First-principles data

formula & system & method & result \\
\hline
the gas-phase protolysis AlF3 + HI → AlF2I + HF & - & ωB97X-D3(BJ) & Al-F distance (reacting bond in the first reactant) 1.64 Å; Al-F Mayer bond order (reacting bond in the first reactant) 1.15; Hirshfeld charge on the Al in the first reactant 0.86 e; H-I distance (reacting bond in the second reactant) 1.61 Å; H-I Mayer bond order (reacting bond in the second reactant) 0.99 \\
gas-phase formation of AlHF$_2$ and AlH$_2$F from AlF$_3$ and AlH$_3$ via ligand exchange & - & ωB97X-D3(BJ) & Al-F distance (reacting bond in the first reactant) 1.64 Å; Al-F Mayer bond order (reacting bond in the first reactant) 1.15; Hirshfeld charge on the Al in the first reactant 0.86 e; Al-H distance (reacting bond in the second reactant) 1.59 Å; Al-H Mayer bond order (reacting bond in the second reactant) 0.95; Hirshfeld charge on the Al in the second reactant 0.49 e \\
intermediate in the gas-phase ligand-exchange reaction TiF$_4$ + Al(CH$_3$)$_3$ → Ti(CH$_3$)F$_3$ + Al(CH$_3$)$_2$F & singlet spin state, old bonds retained alongside the new & ωB97X-D3(BJ) & Al-F distance (bond that the reaction forms) 1.77 Å; Al-F Mayer bond order (bond that the reaction forms) 0.63 \\
prereaction complex for the ligand exchange IrF$_6$(g) + Al(C$_2$H$_5$)$_3$(g) → Ir(C$_2$H$_5$)F$_5$(g) + Al(C$_2$H$_5$)$_2$F(g) & S = 3/2 & ωB97X-D3(BJ) & Al-F distance (bond that the reaction forms) 1.89 Å; Al-F Mayer bond order (bond that the reaction forms) 0.51 \\